Simulation summary

RPBE on r2SCAN geometries predicts that a Si-on-Nb substitution (Si_Nb) in hexagonal NbN (space group P-6m2) (remark: not checked against measurements) has a solution energy of Si relative to bulk Si and bulk Nb of 3.88 eV.
HSE06 predicts that a Zn-on-Ge substitution (Zn_Ge) in tetragonal GeSi3 (space group P-4m2) (ordered structure, atoms exchanged with the bulk elements) (remark: not checked against measurements) has a defect formation energy at mid-gap of 1.96 eV, a ground-state defect charge for E_F − E_V = E_g/2 of -1 e, a charge-state 0 formation energy (E_F at the VB maximum) of 2.17 eV, a charge-state -1 formation energy (E_F at the VB maximum) of 2.42 eV and a charge-state -2 formation energy (E_F at the VB maximum) of 3.03 eV.
rev-vdW-DF2 predicts that the band of the Mo-C stretch of C bonded to Mo and O (the lower in wavenumber of 2 such; one mode per cell) at the reacting site after the step Mo(CO)6 → Mo(CO)5* + CO on β-Si3N4(0001) functionalized with NH2 at 6.0/nm² and NH at 6.0/nm² (cell covering 1.5 square nanometres) (remark: such values missed their lab check in r2SCAN+rVV10; the product may have lower forms) has a wave number (harmonic) of 421 cm-1.
dielectric-dependent range-separated hybrid r2SCAN predicts that C_S defect in a free-standing 1T-SnS2 monolayer (remark: a further charge may be stable) has a charge state with the lowest formation energy at midgap E_F of 1 e, a q_max (stable charge states) of 1 e and a lowest thermodynamically stable charge state of -1 e.
LDA predicts that wurtzite GaN in which Mg replaces 2.08% of the cations and O replaces 2.08% of the anions (stress-free, Ga47MgN47O SQS supercell, one configuration, monodomain) (remark: not checked against measurements) has a piezoelectric constant e33 of 0.84 C m⁻², a piezoelectric constant e31 of -0.47 C m⁻², a piezoelectric constant e15 of -0.33 C m⁻² and an e31,eff of a substrate-clamped thin film of -0.68 C m⁻².
r²SCAN gives Pca2_1 ZrO2:Si with 6.25% Si on the cation sublattice and 1.56% uncompensated O vacancies on the O sublattice (cell relaxed to zero stress, single Zr30Si2O63 SQS, all units switched together via the tetragonal structure) (remark: the same calculation in r2SCAN+rVV10 missed its lab check; real films switch at far lower fields) a homogeneous-switching coercive field from the path's steepest slope, forward of 30.7 MV/cm and an intrinsic coercive field from the maximum slope of the switching path, backward of 12.8 MV/cm.
r2SCAN + Boltzmann transport with a constant mean free path predicts that orthorhombic ZrAs2 (space group Pnma) (r2SCAN-optimized geometry with lattice parameters b < a < c) (remark: not checked against measurements) has an orbital contribution to the transverse MR ratio (3-axis avg., B·λ = 100 T·nm) of 4.4 %, an orbital contribution to the transverse MR ratio (3-axis avg., B·λ = 1000 T·nm) of 120 %, a longitudinal orbital MR ratio [ρ(B) − ρ(0)]/ρ(0) at Bℓ = 100 T nm, three-axis mean of 1.3 % and a longitudinal orbital MR ratio [ρ(B) − ρ(0)]/ρ(0) at Bℓ = 1000 T nm, three-axis mean of 23 %.
r²SCAN gives a C-on-O substitution (C_O) in α-quartz SiO2 (space group P3_221) (most stable geometry for each charge state) (remark: the supercell may bias an open shell's anisotropy; not checked against measurements) a minimum principal component of the elastic dipole tensor, charge state -1, Fermi level at the valence band maximum (positive for expansion) of -0.8 eV, a middle of the three eigenvalues of the elastic dipole P, charge state q = -1, Fermi level pinned at the VBM, P > 0 for expansion of 1.4 eV and a maximum eigenvalue of the elastic dipole tensor P_ij for q = -1 and E_F = E_VBM (positive = expansive) of 6.1 eV.
B3LYP-D4/C-PCM with no outer waters predicts that the [Al(OH)2(H2O)3]⁺ cation in water (trigonal bipyramidal, S = 0) has an O–H bond length for the most positively charged H of 0.972 Å, a ZPE correction of 267.9 kJ/mol and a CN of Al of 5.
r2SCAN+rVV10 predicts that single Sb adatom on a free-standing h-BN monolayer containing a single N vacancy (activated state for permeation through the membrane) has a z − z_mid, with z_mid the mid-plane of the sheet of 0.03 Å, a Sb Bader charge of 0.13 e, a Hirshfeld moment on Sb of 0.00 Bohr magnetons, a total spin magnetic moment of 0 Bohr magnetons, a shortest Sb–B interatomic distance of 1.94 Å and a structural deformation energy of the sheet of 5.89 eV.
transition-state theory on r2SCAN-D4//PBE0-D3(BJ) gives the gas-phase reaction Rh(allyl)3 + NH3 → Rh(allyl)2(NH2) + propene (remark: not checked against measurements; the barrier from the reactants' complex may be much higher) a log10 of the pseudo-first-order rate constant in s⁻¹ at 100 Pa of co-reactant and 200 °C of -11.9, a log10 of the pseudo-first-order rate constant in s⁻¹ at 100 Pa of co-reactant and 300 °C of -9.4 and a log10 of the pseudo-first-order rate constant in s⁻¹ at 100 Pa of co-reactant and 400 °C of -7.6.
r²SCAN predicts that an O atom (bonded to 3 Ga; 2.98 Å from the defect) at an O vacancy (charge 0; the missing O was bonded to 4 Ga; nearest metals Ga at 1.5 Å, Ga at 1.8 Å, Ga at 2.3 Å, Ga at 2.3 Å and Ga at 3.4 Å) in amorphous Ga2O3 (remark: not checked against measurements; a learned potential made the glass; with the core hole its sign may differ) has an initial-state O 1s core-level binding energy shift relative to the O average in the defect-free film of -0.16 eV and a ΔE_B(O 1s, initial state) with respect to the same site in the defect-free cell of -0.58 eV.
PBE0-D3(BJ)//ωB97X-D3(BJ) gives the gas-phase dissociative electron attachment e⁻ + YCl2(NHMe) → YCl2⁻ + NHMe (remark: not checked against measurements) an E_th (thermochemical, 0 K) of 2.52 eV.
r²SCAN predicts that an O atom (bonded to 1 Ga and 2 Zn; 3.90 Å from the defect) at an O vacancy holding one H (charge -1; as H on metal; the missing O was bonded to 1 In and 3 Ga; nearest metals Ga at 1.8 Å, Ga at 2.2 Å, In at 2.2 Å, Ga at 2.4 Å and Ga at 3.0 Å) in a-In–Ga–Zn–O with cation ratio In:Ga:Zn = 1:3:2 (remark: not checked against measurements; a learned potential made the glass; metals trap two of the electrons, and in HSE06 such forms are almost never as stable as charge +1; includes a lasting rearrangement of the glass; without the cell's charged background, about 0.2 eV higher per unit of positive charge; with the core hole its sign may differ) has an initial-state O 1s core-level binding energy shift relative to the O average in the defect-free film of -0.23 eV and a ΔE_B(O 1s, initial state) with respect to the same site in the defect-free cell of 0.03 eV.
r²SCAN predicts that an unsaturated bond on Si coordinated by two Si atoms and one Ge atom close to where nitrided SiO2 meets the (110) surface of Si0.75Ge0.25 strained to fit Si (0.6 Å into the Si0.75Ge0.25 from interface 1, total charge 0, reaction: Si• + H2 → Si-H + H) (remark: one path at one site in one model; the released atom ends up bonded, not free; only H's modes are counted; the same calculation in HSE06 missed its lab check) has a forward-barrier shift from zero-point motion with hydrogen of -0.151 eV, a zero-point vibrational energy (ZPVE) correction to the forward barrier height, deuterium case of -0.107 eV, a ZPE correction to the reverse activation energy (H) of -0.167 eV, a ZPVE correction to the reverse reaction barrier with D of -0.118 eV, a zero-point energy of the products minus that of the reactants, with hydrogen of 0.016 eV and a zero-point energy correction to the reaction energy, with deuterium of 0.011 eV.
RPBE on r2SCAN+rVV10 geometries gives a shorted capacitor of polar (Pca21) Hf0.5Zr0.5O2 (001) between O-ended IrO2(100) electrodes (8 cation planes thick, ordered alloy, rutile IrO2 strained to fit the film, abrupt single-domain model, polarization counted from cubic fluorite, polarized from bottom to top, with one O moved from the film's outermost layer into the electrode at the top interface, one per 79 Å², neutral cell) (remark: not checked against measurements; an electrode reconstructed; an unfinished lab check has two electrodes in the wrong order; the film became distorted at an interface) an energy change on moving that oxygen atom into the electrode of 4.72 eV.
HSE06 predicts that the oxygen vacancy near the interface between nitrided SiO2 and the polar faces of 4H-SiC (C-face 4H-SiC(000-1) with nitrided SiO2, site bonded to 2 Si in the amorphous SiO2, 2.3 Å from interface 2) (remark: one site in one model) has a total spin moment in charge state +2 of 0.00 Bohr magnetons and a shortest Si–Si internuclear distance across the vacancy with defect charge q = +2 of 4.39 Å.
r2SCAN-D4//ωB97X-D3(BJ) predicts that dissociative electron attachment to gas-phase POBr yielding O⁻ and PBr (remark: not checked against measurements) has an E_th (thermochemical, 0 K) of 4.88 eV.
transition-state theory on r2SCAN+rVV10 predicts that the reaction Si-O + H2 → Si-H + H-O of one molecule with one Si-O bond in SiOCN (amorphous, 11 at% H, model formula Si40O40N18C10H14) (at one 1.68 Å bond picked for a low transition state, with the attacked Si bonded to 2 O, 1 N and 1 C, and the leaving O to 2 Si at an angle of 153° to the bond) (remark: not checked against measurements; the glass is a bond-switching model; may be several orders of magnitude too high; no tunnelling or back reaction) has a log10 of the rate constant in s⁻¹ from the pre-reaction complex at 25 °C of -19.8 and a log10 per-bond rate (s⁻¹, equilibrated with 1 bar of gas, 25 °C) of -23.2.
ωB97M-V/C-PCM//B3LYP-D4 gives the aqueous cleavage of the B-O bond of [B(OH)2F-OSiH3]⁻ (a cluster model of borosilicate glass) by water (3 further explicit waters, in pure water, dissociative path) (remark: this method missed its lab check) an activation free energy at 25 °C (largest rise from the reactants or any earlier minimum) of 55.3 kJ/mol and a log10(k_Eyring/s⁻¹) per bond at 25 °C in pure water of 3.1.
r2SCAN+rVV10 gives the etch step (*Si)3SiH + Br2(g) → (*Si)2SiHBr + *SiBr (Br2 breaking the Si-Si back bond) on Si(111) with one H on each top Si atom (simulation cell with a 1.15 nm² cross-section parallel to the surface) (remark: not checked against measurements) an adsorption energy before reaction (negative if bound) of -0.30 eV.
PBE0-D3(BJ)//ωB97X-D3(BJ) predicts that the gas-phase ion-pair formation e⁻ + CuCl(SMe2) → CuCl⁻ + Me2S⁺ + e⁻ (remark: not checked against measurements) has an E_th (thermochemical, 0 K) of 8.86 eV.
HSE06 on r2SCAN+rVV10 geometries gives monoclinic (P21/c) Hf0.5Zr0.5O2 with Yb on 12.5% of the cation sites and compensating vacancies on 3.12% of the O sites (stress-free, one quasi-random Hf14Zr14Yb4O62 cell) (remark: not checked against measurements; 4f levels left out) a highest occupied level relative to that of the polar Pca2_1 phase, aligned at the anions of -0.02 eV and a CBM relative to the polar Pca21 phase's CBM, anion-aligned of -0.26 eV.
r²SCAN gives interstitial O at the Σ5 (210)[001] symmetric tilt grain boundary in fcc Cu (one O atom per 0.14 nm² of boundary, pulled along its normal at 0 K with the lateral lattice held, 30-site bicrystal 3.6 Å across at its narrowest with boundaries 12 Å apart, strain counted from the clean bicrystal's length, tension positive) (remark: a rearranged structure's, as it has already given way in part) a normal stress at 6% strain of 0.6 GPa, a normal stress at 9% strain of 5.8 GPa, a normal stress at 12% strain of 9.8 GPa, a normal stress at 13.5% strain of 11.4 GPa and a normal stress at 14.25% strain of 12.0 GPa.
binary-encounter-Bethe (BEB) theory on Hartree-Fock orbitals with an ωB97M-V threshold gives gaseous CrCl2 (name: chromium dichloride) (remark: not checked against measurements; Hartree-Fock's electronic state may differ from DFT's) a 12 eV total electron ionisation (EI) cross-section of 0.105 Å², a 15 eV total electron ionisation (EI) cross-section of 1.40 Å², a 20 eV total electron ionisation (EI) cross-section of 3.79 Å², a 30 eV total electron ionisation (EI) cross-section of 6.74 Å², a 50 eV total electron ionisation (EI) cross-section of 9.06 Å² and a 70 eV total electron ionisation (EI) cross-section of 9.50 Å².
r2SCAN molecular dynamics gives one impact of a neutral 14.3 eV Xe atom on clean Pt(111) (45° off-normal incidence, aimed along a line 0.88 Å from one top-layer Pt atom and 1.29 Å from another, substrate temperature 0 K, depths relative to the highest substrate atom, negative above it) (remark: one trajectory, not a mean) a rise in potential energy 1.3 fs into the simulation of -0.07 eV, a rise in potential energy 16.5 fs into the simulation of -0.11 eV, a rise in potential energy 30.6 fs into the simulation of -0.11 eV, a rise in potential energy 44.8 fs into the simulation of 0.05 eV, a rise in potential energy 59.1 fs into the simulation of 0.63 eV and a rise in potential energy 73.9 fs into the simulation of 2.85 eV.
transition-state theory on PBE0-D3(BJ) gives the gas-phase reaction WO2I2 + SiH4 → WO2HI + SiH3I (remark: not checked against measurements) a log10 of the pseudo-first-order rate constant in s⁻¹ at 100 Pa of co-reactant and 200 °C of -8.3, a log10 of the pseudo-first-order rate constant in s⁻¹ at 100 Pa of co-reactant and 300 °C of -6.4 and a log10 of the pseudo-first-order rate constant in s⁻¹ at 100 Pa of co-reactant and 400 °C of -5.0.
r²SCAN gives an O atom (bonded to 3 In and 1 Zn; 3.35 Å from the defect) at interstitial H (charge -1; as a hydroxyl; nearest metals Ga at 2.4 Å, In at 2.6 Å, Ga at 2.7 Å, Zn at 2.8 Å and In at 3.3 Å) in amorphous InGaZnO4 (remark: such values missed their lab check; a learned potential made the glass; it may ionize in a larger cell; metals trap two of the electrons, and in HSE06 such forms are almost never as stable as charge +1) a ¹⁷O quadrupolar coupling constant C_Q of 3.77 MHz and a quadrupolar asymmetry parameter η_Q of 0.71.
HSE06-D3//r2SCAN+rVV10 predicts that InMe3 adsorbed on Ge(100)-(2×1), with one OH and one H on each dimer, and every OH on the same side of the row (coverage 0.78 per nm², reacted: split into InC2H6 (on O) and CH3 (on Ge), 1 In-C bond opened) (remark: not checked against measurements; other products may be lower) has a reactive chemisorption energy, gas-phase reference (negative = exothermic) of -1.61 eV.
B2GP-PLYP-D3(BJ)//ωB97X-D3(BJ) gives gaseous CrO2Cl(NH2) (name: amidochlorodioxochromium) (remark: not checked against measurements; the double hybrid and the other functionals disagree; spin-contaminated) a vertical ionization energy of 13.77 eV, a first adiabatic ionization energy of 13.37 eV, an electron affinity (adiabatic) of 1.06 eV and a vertical photodetachment energy of the anion of 1.74 eV.
harmonic transition-state theory on optB88-vdW//rev-vdW-DF2 gives the reaction MoCp(NO)* → Mo(NO)* + (Cp)* on Mo(110) (remark: the same calculation in rev-vdW-DF2 missed its lab check on barriers; the path may rise further; only an estimate, as no saddle converged) a log10 k_fwd (s⁻¹) at 200 °C of 3.4, a log10 k_fwd (s⁻¹) at 300 °C of 5.1 and a log10 k_fwd (s⁻¹) at 400 °C of 6.3.
rev-vdW-DF2 gives Ni adatoms on Ni(111) (0.85 nm² of surface per periodic cell) (remark: lies above a mixture of thinner and denser layers in rev-vdW-DF2) a work function for an areal density of 11.8 adsorbates per nm² of 4.90 eV, a q_Bader per adsorbate (average, 11.8 nm⁻²) of -0.01 e, a work function for an areal density of 14.2 adsorbates per nm² of 5.06 eV, a q_Bader per adsorbate (average, 14.2 nm⁻²) of -0.02 e, a work function for an areal density of 16.5 adsorbates per nm² of 5.16 eV and a q_Bader per adsorbate (average, 16.5 nm⁻²) of -0.02 e.